* Br4 Cu1 Mn1 in #10: r2SCAN+U+rVV10 (remark: the magnetic order is undecided) total magnetic moment per atom 0.0 μB per atom
* Ir9 La1 Y2 in #166: r²SCAN total magnetic moment per atom 0.0 μB per atom
* As3 Ba1 Ni3 in #223: r²SCAN total magnetic moment per atom 0.0 μB per atom
* MgZn2-type CaCd$_2$: r²SCAN total magnetic moment per atom 0.0 μB per atom
* Ho4 Os1 Zn3 in #229: r²SCAN (remark: 4f moments left out) total magnetic moment per atom 0.0 μB per atom
* Co2 Cr1 S6 in #58: GGA-PBE total magnetic moment per atom 0.0 μB per atom
* P2 S6 Zn2 in #12: r²SCAN total magnetic moment per atom 0.0 μB per atom
* Nb1 Se4 Tl3 in #217: GGA-PBE total magnetic moment per atom 0.0 μB per atom
* Cs1 O3 P1 in #20: r²SCAN total magnetic moment per atom 0.0 μB per atom
* Au1 In1 Yb1 in #189: r²SCAN total magnetic moment per atom 0.0 μB per atom
* Ge4 Li3 Mn4 Ni4 in #121: r²SCAN total magnetic moment per atom 1.0 μB per atom
* B4 Lu3 O12 Y1 in #160: r²SCAN total magnetic moment per atom 0.0 μB per atom
* H1 O2 Rh1 in #31: GGA-PBEsol total magnetic moment per atom 0.0 μB per atom
* Cs1 Fe1 O8 S2 in #147: r²SCAN total magnetic moment per atom 0.0 μB per atom
* LaTa3 in Fm-3m: r²SCAN total magnetic moment per atom 0.0 μB per atom
* Cd3AlSbTe3 in R3m: r2SCAN+D3 total magnetic moment per atom 0.0 μB per atom
* B1 Eu2 O4 Rb1 in #15: GGA-PBE total magnetic moment per atom 1.8 μB per atom
* As1 Ge3 Rb1 S5 in #9: r2SCAN+rVV10 total magnetic moment per atom 0.0 μB per atom
* Li1 O5 V2 in #6: r²SCAN total magnetic moment per atom 0.0 μB per atom
* Co2 Ni1 in #166: r²SCAN total magnetic moment per atom 1.4 μB per atom
* Ag2 I4 Li1 Na1 in #10: r²SCAN total magnetic moment per atom 0.0 μB per atom
* Lu1 O6 Y3 in #148: GGA-PBE total magnetic moment per atom 0.0 μB per atom
* Ti2ZnGa in P4/mmm: r²SCAN total magnetic moment per atom 0.0 μB per atom
* Cl2 Cu1 F1 H1 in #62: r²SCAN (remark: the magnetic order is undecided) total magnetic moment per atom 0.2 μB per atom